Within HSE06, FeSi-type RuGe is found to have a high-frequency dielectric constant of 22.9, a RI of 4.79, an optical anisotropy Δn of 0.000, a below-bandgap Fresnel reflectance of 0.428 and an optical polarizability of 6.00 Å³ per formula unit.
Within r2SCAN, Tb4CoCd (#216) is found to have a ρ(300 K) of 160.0 μΩ-cm.
Ca6HfO8 (#225) was studied in r2SCAN, where its high-frequency dielectric constant equals 3.39, its ionic contribution to the dielectric constant equals 9.04, its RI equals 1.84, its optical anisotropy Δn equals 0.000, its below-bandgap Fresnel reflectance equals 0.088 and its optical polarizability equals 22.9 Å³ per formula unit.
Y3PdZn3Si2 (P-62m) was studied in r2SCAN, where its ρ(300 K) equals 66.0 μΩ-cm.
Within r2SCAN, Tm2Sn2O7 (Fd-3m) is found to have an atomic volume of 12.4 Å³/atom.
ZnInRhO4 (Imma) was studied in r2SCAN, where its rms vibrational amplitude of zinc along a single axis at T = 0 K equals 0.042 Å, its rms vibrational amplitude of indium along a single axis at T = 0 K equals 0.033 Å, its rms vibrational amplitude of rhodium along a single axis at T = 0 K equals 0.029 Å and its rms vibrational amplitude of oxygen along a single axis at T = 0 K equals 0.051 Å.
PtSnO4 (#109) was studied in r2SCAN, where its mean on-site interatomic force constant (IFC) for Pt equals 646 N/m, its mean on-site interatomic force constant (IFC) for Sn equals 430 N/m and its mean on-site interatomic force constant (IFC) for O equals 273 N/m.
Pb(NH3)2Cl2 (#12) was studied in r2SCAN+rVV10 (remark: has imaginary modes), where its most negative phonon frequency equals -32 cm⁻¹, its frequency of the highest phonon mode equals 3528 cm⁻¹ and its highest LO phonon frequency at Γ equals 3528 cm⁻¹.